Computed values

ferroelectric o-phase (Pca21) Hf₀.₅Zr₀.₅O₂ (111) layer between two grounded Ru (0001) contacts, 6 cation planes thick, ordered alloy, hcp Ru strained to fit the film, abrupt single-domain model, polarization counted from cubic fluorite, with Sn in place of all the outermost cations at its top interface, polarized toward the top interface, planes counted from the interface that the polarization points away from
functional: r2SCAN+rVV10
remark: not checked against measurements
density of states at the Fermi level in cation plane 1: 0.083 per eV per cation
density of states at the Fermi level in cation plane 2: 0.0048 per eV per cation
density of states at the Fermi level in cation plane 3: 0.00023 per eV per cation
density of states at the Fermi level in cation plane 4: 0.00036 per eV per cation
density of states at the Fermi level in cation plane 5: 0.0069 per eV per cation
density of states at the Fermi level in cation plane 6: 0.078 per eV per cation

a shorted capacitor of tetragonal (P4mm) PbZr0.5Ti0.5O3 (001) between Rh(001) electrodes, 17 cation planes thick, ending in PbO, ordered alloy, fcc Rh strained to fit the film, single domain, planes counted from the interface that the polarization points away from
functional: r2SCAN+rVV10
remark: not checked against measurements; the electrode is strained by up to 6.0%; an interface reacted
density of states at the Fermi level in cation plane 1: 0.12 per eV per cation
density of states at the Fermi level in cation plane 2: 0.028 per eV per cation
density of states at the Fermi level in cation plane 3: 0.0034 per eV per cation
density of states at the Fermi level in cation plane 4: 0.00063 per eV per cation
density of states at the Fermi level in cation plane 5: 0.00011 per eV per cation
density of states at the Fermi level in cation plane 6: 1.6e-05 per eV per cation

wurtzite Al₀.₆₇Sc₀.₃₃N(0001) film sandwiched between two Pt(111) electrodes under short-circuit boundary conditions, 8 cation planes thick, ordered alloy with zigzag chains of the rarer cation, fcc Pt strained to fit the film, abrupt single-domain model, polarized from bottom to top, with one added H atom in the layer of cation plane 7 from the bottom, one per 55 Å², neutral cell, planes counted from the interface that the polarization points away from
functional: r2SCAN+rVV10
remark: not checked against measurements
density of states at the Fermi level in cation plane 1: 0.020 per eV per cation
density of states at the Fermi level in cation plane 2: 0.0027 per eV per cation
density of states at the Fermi level in cation plane 3: 0.00033 per eV per cation
density of states at the Fermi level in cation plane 4: 7.3e-05 per eV per cation
density of states at the Fermi level in cation plane 5: 0.00016 per eV per cation
density of states at the Fermi level in cation plane 6: 0.00034 per eV per cation

TiN/AlN/TiN stack in short circuit ((0001)-oriented wurtzite film, Ti-terminated (111) electrodes), 8 cation planes thick, rock-salt TiN strained to fit the film, abrupt single-domain model, with 1 N added for each outermost cation at its top interface, polarized toward the top interface, planes counted from the interface that the polarization points away from
functional: r2SCAN+rVV10
remark: not checked against measurements
density of states at the Fermi level in cation plane 1: 0.011 per eV per cation
density of states at the Fermi level in cation plane 2: 0.00066 per eV per cation
density of states at the Fermi level in cation plane 3: 8.7e-05 per eV per cation
density of states at the Fermi level in cation plane 4: 7.8e-06 per eV per cation
density of states at the Fermi level in cation plane 5: 5.2e-06 per eV per cation
density of states at the Fermi level in cation plane 6: 3.2e-05 per eV per cation

a shorted capacitor of polar (Pca21) Hf0.5Zr0.5O2 (001) between Zr-ended ZrB2(0001) electrodes, 8 cation planes thick, ordered alloy, AlB2-type ZrB2 strained to fit the film, abrupt single-domain model, polarization counted from cubic fluorite, polarized from bottom to top, with one O moved from the film's outermost layer into the electrode at the bottom interface, one per 79 Å², neutral cell, planes counted from the interface that the polarization points away from
functional: r2SCAN+rVV10
remark: not checked against measurements; the film became distorted at an interface
density of states at the Fermi level in cation plane 1: 0.10 per eV per cation
density of states at the Fermi level in cation plane 2: 0.0068 per eV per cation
density of states at the Fermi level in cation plane 3: 0.00072 per eV per cation
density of states at the Fermi level in cation plane 4: 0.00040 per eV per cation
density of states at the Fermi level in cation plane 5: 0.0020 per eV per cation
density of states at the Fermi level in cation plane 6: 0.031 per eV per cation

(100)-oriented t-HfO₂ (P42/nmc) between two iridium (110) electrodes shorted together, 8 cation planes thick, clamped to the polar phase's lattice, pseudocubic indices, fourfold axis in the plane along the polar phase's long axis, fcc Ir strained to fit the film, abrupt single-domain model, planes counted from an interface, mean of both sides
functional: r2SCAN+rVV10
remark: not checked against measurements
density of states at the Fermi level in cation plane 1: 0.0785 per eV per cation
density of states at the Fermi level in cation plane 2: 0.00345 per eV per cation
density of states at the Fermi level in cation plane 3: 0.00032 per eV per cation
density of states at the Fermi level in cation plane 4: 2.65e-05 per eV per cation

short-circuited Pt(111)/Hf₀.₅Zr₀.₅O₂(111)/Pt(111) capacitor with the film in the ferroelectric Pca2_1 phase, 6 cation planes thick, ordered alloy, fcc Pt strained to fit the film, abrupt single-domain model, polarization counted from cubic fluorite, polarized from bottom to top, with one O vacancy just above cation plane 4 from the bottom (by its place in the cubic fluorite), on a site that is threefold in the bulk, one per 45 Å², neutral cell, planes counted from the interface that the polarization points away from
functional: r2SCAN+rVV10
remark: not checked against measurements; an electrode reconstructed; the defect may be spread over several sites
density of states at the Fermi level in cation plane 1: 0.045 per eV per cation
density of states at the Fermi level in cation plane 2: 0.0030 per eV per cation
density of states at the Fermi level in cation plane 3: 0.00014 per eV per cation
density of states at the Fermi level in cation plane 4: 0.00014 per eV per cation
density of states at the Fermi level in cation plane 5: 0.0028 per eV per cation
density of states at the Fermi level in cation plane 6: 0.047 per eV per cation

short-circuited bottom SrRuO₃(001) (SrO-terminated) / tetragonal P4mm BaTiO₃(001) / top Ag(001) capacitor, film of 17 cation planes, TiO₂-terminated on both sides, cubic SrRuO₃ perovskite and fcc silver adopting the film's in-plane lattice, abrupt single-domain model, polarized away from the top interface, planes counted from the interface P points away from
functional: r2SCAN+rVV10
remark: not checked against measurements
density of states at the Fermi level in cation plane 1: 0.065 per eV per cation
density of states at the Fermi level in cation plane 2: 0.0023 per eV per cation
density of states at the Fermi level in cation plane 3: 0.012 per eV per cation
density of states at the Fermi level in cation plane 4: 0.00014 per eV per cation
density of states at the Fermi level in cation plane 5: 0.0092 per eV per cation
density of states at the Fermi level in cation plane 6: 0.00010 per eV per cation

RuO₂(100)(O-terminated)/Hf₀.₅Zr₀.₅O₂(001)/RuO₂(100)(O-terminated) supercell in short circuit, with Hf₀.₅Zr₀.₅O₂ in the monoclinic P21/c phase, 8 cation planes thick, ordered alloy, clamped to the polar phase's lattice, twofold axis a along the polar phase's long axis, rutile RuO2 strained to fit the film, abrupt single-domain model, planes counted from an interface, mean of both sides
functional: r2SCAN+rVV10
remark: not checked against measurements
density of states at the Fermi level in cation plane 1: 0.038 per eV per cation
density of states at the Fermi level in cation plane 2: 0.0016 per eV per cation
density of states at the Fermi level in cation plane 3: 0.00018 per eV per cation
density of states at the Fermi level in cation plane 4: 1.2e-05 per eV per cation

short-circuited TaN(111)/ZrO₂(100)/TaN(111) heterostructure with Ta-terminated TaN and with ZrO₂ in the tetragonal P42/nmc phase, 8 cation planes thick, clamped to the polar phase's lattice, pseudocubic indices, fourfold axis in the plane along the polar phase's long axis, rock-salt TaN strained to fit the film, abrupt single-domain model, planes counted from an interface, mean of both sides
functional: r2SCAN+rVV10
remark: not checked against measurements; an electrode reconstructed
density of states at the Fermi level in cation plane 1: 0.225 per eV per cation
density of states at the Fermi level in cation plane 2: 0.022 per eV per cation
density of states at the Fermi level in cation plane 3: 0.00185 per eV per cation
density of states at the Fermi level in cation plane 4: 0.000215 per eV per cation

shorted metal-ferroelectric-metal structure of Pca2_1 ZrO₂(001) with Ti-terminated TiN(111) as top and bottom electrodes, 8 cation planes thick, rock-salt TiN strained to fit the film, abrupt single-domain model, polarization counted from cubic fluorite, with 1/2 O removed and 1/2 N added for each outermost cation at its top interface, polarized toward the top interface, planes counted from the interface that the polarization points away from
functional: r2SCAN+rVV10
remark: not checked against measurements
density of states at the Fermi level in cation plane 1: 0.25 per eV per cation
density of states at the Fermi level in cation plane 2: 0.021 per eV per cation
density of states at the Fermi level in cation plane 3: 0.0032 per eV per cation
density of states at the Fermi level in cation plane 4: 0.0023 per eV per cation
density of states at the Fermi level in cation plane 5: 0.010 per eV per cation
density of states at the Fermi level in cation plane 6: 0.10 per eV per cation

a shorted capacitor of polar (Pca21) Hf0.5Zr0.5O2 (001) between W(110) electrodes, 8 cation planes thick, ordered alloy, bcc W strained to fit the film, abrupt single-domain model, polarization counted from cubic fluorite, with Pt in place of the metal of the electrode's first plane at its top interface, polarized toward the top interface, planes counted from the interface that the polarization points away from
functional: r2SCAN+rVV10
remark: not checked against measurements; an electrode reconstructed
density of states at the Fermi level in cation plane 1: 0.080 per eV per cation
density of states at the Fermi level in cation plane 2: 0.0041 per eV per cation
density of states at the Fermi level in cation plane 3: 0.00019 per eV per cation
density of states at the Fermi level in cation plane 4: 1.6e-05 per eV per cation
density of states at the Fermi level in cation plane 5: 5.9e-05 per eV per cation
density of states at the Fermi level in cation plane 6: 0.00068 per eV per cation

wurtzite AlN(0001) film sandwiched between two Pt(111) electrodes under short-circuit boundary conditions, 8 cation planes thick, fcc Pt strained to fit the film, abrupt single-domain model, with 1 N added for each outermost cation at its top interface, polarized toward the top interface, planes counted from the interface that the polarization points away from
functional: r2SCAN+rVV10
remark: not checked against measurements; an electrode reconstructed
density of states at the Fermi level in cation plane 1: 0.0065 per eV per cation
density of states at the Fermi level in cation plane 2: 0.0010 per eV per cation
density of states at the Fermi level in cation plane 3: 0.00011 per eV per cation
density of states at the Fermi level in cation plane 4: 1.2e-05 per eV per cation
density of states at the Fermi level in cation plane 5: 8.6e-06 per eV per cation
density of states at the Fermi level in cation plane 6: 0.00011 per eV per cation

wurtzite AlN(0001) film sandwiched between two Pd(001) electrodes under short-circuit boundary conditions, thickness 8 cation planes, fcc-Pd strained in plane to the ferroelectric, atomically sharp interfaces, monodomain, plane index increasing along P
functional: r2SCAN+rVV10
remark: not checked against measurements
density of states at the Fermi level in cation plane 1: 0.0082 per eV per cation
density of states at the Fermi level in cation plane 2: 0.0020 per eV per cation
density of states at the Fermi level in cation plane 3: 0.00021 per eV per cation
density of states at the Fermi level in cation plane 4: 2.8e-05 per eV per cation
density of states at the Fermi level in cation plane 5: 6e-05 per eV per cation
density of states at the Fermi level in cation plane 6: 0.00061 per eV per cation

shorted capacitor of polar (Pca21) Hf0.5Zr0.5O2 (001) on Ti-ended TiN(111) and under Ir(111), 8 cation planes thick, ordered alloy, rock-salt TiN and fcc Ir strained to fit the film, abrupt single-domain model, polarization counted from cubic fluorite, polarized away from the top interface, planes counted from the interface that the polarization points away from
functional: r2SCAN+rVV10
remark: not checked against measurements; the top electrode is strained by up to 6.9%; the film became distorted at an interface
density of states at the Fermi level in cation plane 1: 0.054 per eV per cation
density of states at the Fermi level in cation plane 2: 0.0035 per eV per cation
density of states at the Fermi level in cation plane 3: 0.00029 per eV per cation
density of states at the Fermi level in cation plane 4: 4.8e-05 per eV per cation
density of states at the Fermi level in cation plane 5: 0.00027 per eV per cation
density of states at the Fermi level in cation plane 6: 0.0054 per eV per cation